Calculated properties

At the DFT-r2SCAN level, Al_Si substitutional defect at the Si(110)-SiO2 interface, abrupt-interface model (0.8×10¹⁴ per cm²) (remark: includes band bending; an idealized interface; this method failed its lab check) shows an electron potential energy step due to the dopant, SiO2 side minus Si side of 0.13 eV.